First-principles data

Calculations on C15 Laves phase TaV2 (+3.6% biaxial strain in the (001) plane) with revPBE yield a density of states N(E) averaged over approximately EF ± 0.2 eV of 1.231 states/eV per atom, an elastic strain energy of 22.55 meV/atom and a direction-averaged in-plane stress σip (positive for tension) of 7.056 GPa.